{"formula": "B19 Ti2NiCu", "sg": "#25", "xc": "r2SCAN", "titanium 3d occupation number per atom": 3.0, "mean energy of the filled titanium 3d states measured from the Fermi level [eV]": -1.92, "nickel 3d occupation number per atom": 8.8, "mean energy of the filled nickel 3d states measured from the Fermi level [eV]": -2.45, "copper 3d occupation number per atom": 9.6, "mean energy of the filled copper 3d states measured from the Fermi level [eV]": -3.78}
{"formula": "barium gold antimonide (BaAu10Sb)", "sg": "#47", "xc": "r2SCAN", "barium 5p occupation number per atom": 6.0, "mean energy of the filled barium 5p states measured from the Fermi level [eV]": -13.66, "gold 5d occupation number per atom": 9.8, "mean energy of the filled gold 5d states measured from the Fermi level [eV]": -4.28, "antimony 5s occupation number per atom": 2.0, "mean energy of the filled antimony 5s states measured from the Fermi level [eV]": -8.86}
{"formula": "Cu1 Ge1 Mg1 O4", "sg": "#74", "xc": "r2SCAN+U", "copper 3d occupation number per atom": 9.2, "occupied Cu 3d band centre relative to the VBM [eV]": -3.38, "germanium 4s occupation number per atom": 0.6, "occupied Ge 4s band centre relative to the VBM [eV]": -8.20, "germanium 4p occupation number per atom": 0.9, "occupied Ge 4p band centre relative to the VBM [eV]": -5.33}
{"formula": "cesium radium chloride (Cs6RaCl8)", "sg": "#225", "xc": "r2SCAN+rVV10", "cesium 5p occupation number per atom": 6.0, "occupied Cs 5p band centre relative to the VBM [eV]": -5.81, "chlorine 3p occupation number per atom": 5.8, "occupied Cl 3p band centre relative to the VBM [eV]": -0.34}
{"formula": "Sc-Mn-Zn compound ScMnZn11", "sg": "#12", "xc": "r2SCAN", "scandium 3d occupation number per atom": 2.3, "mean energy of the filled scandium 3d states measured from the Fermi level [eV]": -1.60, "manganese 3d occupation number per atom": 5.8, "mean energy of the filled manganese 3d states measured from the Fermi level [eV]": -3.06, "zinc 3d occupation number per atom": 10, "mean energy of the filled zinc 3d states measured from the Fermi level [eV]": -7.80}
{"formula": "Cs1 K1 N2 O6", "sg": "#15", "xc": "r2SCAN", "cesium 5p occupation number per atom": 6.0, "occupied Cs 5p band centre relative to the VBM [eV]": -6.03, "potassium 3p occupation number per atom": 6.0, "occupied K 3p band centre relative to the VBM [eV]": -11.41, "nitrogen 2p occupation number per atom": 1.8, "occupied N 2p band centre relative to the VBM [eV]": -7.72}
{"formula": "Ca-Rh-In compound CaRhIn6", "sg": "#123", "xc": "r2SCAN", "rhodium 4d occupation number per atom": 8.5, "mean energy of the filled rhodium 4d states measured from the Fermi level [eV]": -2.26, "indium 5s occupation number per atom": 1.1, "mean energy of the filled indium 5s states measured from the Fermi level [eV]": -5.83, "indium 5p occupation number per atom": 2.1, "mean energy of the filled indium 5p states measured from the Fermi level [eV]": -3.11}
{"formula": "Ba-Pd-In-Ga compound Ba2PdIn4Ga3", "sg": "#115", "xc": "r2SCAN", "indium 5p occupation number per atom": 2.2, "mean energy of the filled indium 5p states measured from the Fermi level [eV]": -2.99, "gallium 4s occupation number per atom": 1.2, "mean energy of the filled gallium 4s states measured from the Fermi level [eV]": -6.29, "gallium 4p occupation number per atom": 2.4, "mean energy of the filled gallium 4p states measured from the Fermi level [eV]": -2.77}
{"formula": "Pd-Pt-In compound Pd6PtIn2", "sg": "#69", "xc": "r2SCAN", "palladium 4d occupation number per atom": 9.3, "mean energy of the filled palladium 4d states measured from the Fermi level [eV]": -2.59, "platinum 5d occupation number per atom": 9.1, "mean energy of the filled platinum 5d states measured from the Fermi level [eV]": -2.75, "indium 5s occupation number per atom": 1.0, "mean energy of the filled indium 5s states measured from the Fermi level [eV]": -6.55}
{"formula": "C20H14F4I2N2O4", "sg": "#2", "xc": "r2SCAN+rVV10", "nitrogen 2p occupation number per atom": 3.6, "occupied N 2p band centre relative to the VBM [eV]": -3.95, "iodine 5p occupation number per atom": 4.8, "occupied I 5p band centre relative to the VBM [eV]": -1.57, "fluorine 2p occupation number per atom": 5.2, "occupied F 2p band centre relative to the VBM [eV]": -6.37}
{"formula": "Mo-Fe-Ni compound MoFeNi", "sg": "#12", "xc": "r2SCAN", "molybdenum 4d occupation number per atom": 5.4, "mean energy of the filled molybdenum 4d states measured from the Fermi level [eV]": -2.99, "iron 3d occupation number per atom": 6.7, "mean energy of the filled iron 3d states measured from the Fermi level [eV]": -2.81, "nickel 3d occupation number per atom": 8.8, "mean energy of the filled nickel 3d states measured from the Fermi level [eV]": -2.26}
{"formula": "yttrium platinum germanide (Y4PtGe8)", "sg": "#25", "xc": "r2SCAN", "yttrium 4d occupation number per atom": 2.1, "mean energy of the filled yttrium 4d states measured from the Fermi level [eV]": -2.52, "platinum 5d occupation number per atom": 8.9, "mean energy of the filled platinum 5d states measured from the Fermi level [eV]": -4.14, "germanium 4s occupation number per atom": 1.4, "mean energy of the filled germanium 4s states measured from the Fermi level [eV]": -8.42}
{"formula": "KFe(CO3)2", "sg": "R-3", "xc": "r2SCAN+U", "oxygen 2p occupation number per atom": 4.8, "occupied O 2p band centre relative to the VBM [eV]": -3.31}
{"formula": "Fe-Co-Ir compound FeCo4Ir15", "sg": "#123", "xc": "r2SCAN", "iron 3d occupation number per atom": 6.5, "mean energy of the filled iron 3d states measured from the Fermi level [eV]": -3.65, "cobalt 3d occupation number per atom": 7.6, "mean energy of the filled cobalt 3d states measured from the Fermi level [eV]": -2.90, "iridium 5d occupation number per atom": 7.9, "mean energy of the filled iridium 5d states measured from the Fermi level [eV]": -3.63}
{"formula": "La-Cu-Ga compound La3Cu2Ga4", "sg": "#8", "xc": "r2SCAN", "gallium 4s occupation number per atom": 1.1, "mean energy of the filled gallium 4s states measured from the Fermi level [eV]": -6.27, "gallium 4p occupation number per atom": 2.2, "mean energy of the filled gallium 4p states measured from the Fermi level [eV]": -2.15}
{"formula": "calcium platinum indium germanide (Ca2Pt2In3Ge)", "sg": "#8", "xc": "r2SCAN", "germanium 4s occupation number per atom": 1.5, "mean energy of the filled germanium 4s states measured from the Fermi level [eV]": -8.71, "germanium 4p occupation number per atom": 3.1, "mean energy of the filled germanium 4p states measured from the Fermi level [eV]": -3.27}
{"formula": "calcium silver germanide (Ca3Ag2Ge2)", "sg": "#57", "xc": "r2SCAN", "silver 4d occupation number per atom": 9.8, "mean energy of the filled silver 4d states measured from the Fermi level [eV]": -5.29, "germanium 4s occupation number per atom": 1.7, "mean energy of the filled germanium 4s states measured from the Fermi level [eV]": -8.37, "germanium 4p occupation number per atom": 4.1, "mean energy of the filled germanium 4p states measured from the Fermi level [eV]": -1.98}
{"formula": "Ti-Mn-Bi compound Ti4MnBi2", "sg": "#140", "xc": "r2SCAN", "bismuth 6p occupation number per atom": 3.8, "mean energy of the filled bismuth 6p states measured from the Fermi level [eV]": -3.09}
{"formula": "As1 Na1 O8 V2", "sg": "#12", "xc": "r2SCAN", "vanadium 3d occupation number per atom": 2.9, "occupied V 3d band centre relative to the VBM [eV]": -3.13, "arsenic 4s occupation number per atom": 0.6, "occupied As 4s band centre relative to the VBM [eV]": -9.45, "arsenic 4p occupation number per atom": 1.1, "occupied As 4p band centre relative to the VBM [eV]": -5.85}
{"formula": "yttrium silver tin telluride (YAgSnTe3)", "sg": "#11", "xc": "r2SCAN+rVV10", "silver 4d occupation number per atom": 9.9, "occupied Ag 4d band centre relative to the VBM [eV]": -4.36, "yttrium 4d occupation number per atom": 1.9, "tin 5s occupation number per atom": 1.9, "occupied Sn 5s band centre relative to the VBM [eV]": -6.03, "tin 5p occupation number per atom": 1.8}
{"formula": "C14H18ClNO2", "sg": "#2", "xc": "r2SCAN+rVV10", "carbon 2p occupation number per atom": 2.8, "occupied C 2p band centre relative to the VBM [eV]": -5.20, "hydrogen 1s occupation number per atom": 0.7, "occupied H 1s band centre relative to the VBM [eV]": -5.47, "oxygen 2p occupation number per atom": 4.4, "occupied O 2p band centre relative to the VBM [eV]": -4.35}
{"formula": "Ba2 Ge12 O27 Sr1", "sg": "#5", "xc": "r2SCAN", "oxygen 2p occupation number per atom": 5.0, "occupied O 2p band centre relative to the VBM [eV]": -2.18}
{"formula": "Br2 Cl5 K3 Mn2", "sg": "#139", "xc": "r2SCAN+U+rVV10", "potassium 3p occupation number per atom": 6.0, "occupied K 3p band centre relative to the VBM [eV]": -12.22, "manganese 3d occupation number per atom": 5.2, "occupied Mn 3d band centre relative to the VBM [eV]": -2.67, "bromine 4p occupation number per atom": 5.7, "occupied Br 4p band centre relative to the VBM [eV]": -1.11}
{"formula": "Y2Ir4GaGe3", "sg": "P-4m2", "xc": "r2SCAN", "yttrium 4d occupation number per atom": 1.9, "mean energy of the filled yttrium 4d states measured from the Fermi level [eV]": -2.87, "iridium 5d occupation number per atom": 8.1, "mean energy of the filled iridium 5d states measured from the Fermi level [eV]": -3.08, "gallium 4s occupation number per atom": 1.1, "mean energy of the filled gallium 4s states measured from the Fermi level [eV]": -7.24}
{"formula": "lanthanum cobalt iridium silicide (La2Co3IrSi4)", "sg": "#115", "xc": "r2SCAN", "iridium 5d occupation number per atom": 8.0, "mean energy of the filled iridium 5d states measured from the Fermi level [eV]": -3.83, "silicon 3p occupation number per atom": 2.9, "mean energy of the filled silicon 3p states measured from the Fermi level [eV]": -3.57}
{"formula": "C3H5NO2SZn", "sg": "#19", "xc": "r2SCAN+rVV10", "nitrogen 2p occupation number per atom": 4.1, "occupied N 2p band centre relative to the VBM [eV]": -5.46, "hydrogen 1s occupation number per atom": 0.6, "occupied H 1s band centre relative to the VBM [eV]": -5.83, "zinc 3d occupation number per atom": 10, "occupied Zn 3d band centre relative to the VBM [eV]": -5.11}
{"formula": "Ba2Au4InBi3", "sg": "P-4m2", "xc": "r2SCAN+rVV10", "barium 5p occupation number per atom": 6.0, "mean energy of the filled barium 5p states measured from the Fermi level [eV]": -14.00, "gold 5d occupation number per atom": 9.7, "mean energy of the filled gold 5d states measured from the Fermi level [eV]": -4.72, "indium 5s occupation number per atom": 1.6, "mean energy of the filled indium 5s states measured from the Fermi level [eV]": -5.17}
{"formula": "lanthanum nickel platinum arsenide (La2NiPt3As4)", "sg": "#115", "xc": "r2SCAN", "lanthanum 5d occupation number per atom": 2.2, "mean energy of the filled lanthanum 5d states measured from the Fermi level [eV]": -3.06, "lanthanum 4f occupation number per atom": 0.2, "mean energy of the filled lanthanum 4f states measured from the Fermi level [eV]": -2.00, "nickel 3d occupation number per atom": 8.9, "mean energy of the filled nickel 3d states measured from the Fermi level [eV]": -1.52}
{"formula": "Bi2NiGaO6", "sg": "R3", "xc": "r2SCAN+U", "gallium 4s occupation number per atom": 0.5, "occupied Ga 4s band centre relative to the VBM [eV]": -6.22, "gallium 4p occupation number per atom": 0.7, "occupied Ga 4p band centre relative to the VBM [eV]": -4.32, "oxygen 2p occupation number per atom": 5.0, "occupied O 2p band centre relative to the VBM [eV]": -2.92}
{"formula": "strontium silver iridium oxide (Sr2Ag2IrO6)", "sg": "#12", "xc": "r2SCAN", "silver 4d occupation number per atom": 9.7, "occupied Ag 4d band centre relative to the VBM [eV]": -2.76, "iridium 5d occupation number per atom": 6.1, "occupied Ir 5d band centre relative to the VBM [eV]": -5.05, "oxygen 2p occupation number per atom": 5.0, "occupied O 2p band centre relative to the VBM [eV]": -3.08}
{"formula": "niobium nickel arsenide (NbNi9As2)", "sg": "#123", "xc": "r2SCAN", "arsenic 4p occupation number per atom": 3.8, "mean energy of the filled arsenic 4p states measured from the Fermi level [eV]": -5.68}
{"formula": "yttrium silver chloride (YAg5Cl8)", "sg": "#82", "xc": "r2SCAN", "silver 4d occupation number per atom": 9.9, "occupied Ag 4d band centre relative to the VBM [eV]": -2.05, "yttrium 4d occupation number per atom": 1.6, "chlorine 3p occupation number per atom": 5.5, "occupied Cl 3p band centre relative to the VBM [eV]": -3.12}